DFT results

## intermetallic RhPt4 (#166), Ir dopant on a Pt site (next to 12 Pt), 1 in 28
SCAN+rVV10 results
D(E) averaged from about 0.4 eV below to about 0.4 eV above E_F: 1.454 states/eV per atom

## intermetallic LaCoNi (#187), neutral N interstitial, 24-atom cell
MVS results
remark: doubtful: the average over energy may be far from the value at the Fermi level itself, and can even change the other way
D(E) averaged from about 0.4 eV below to about 0.4 eV above E_F: 1.013 states/eV per atom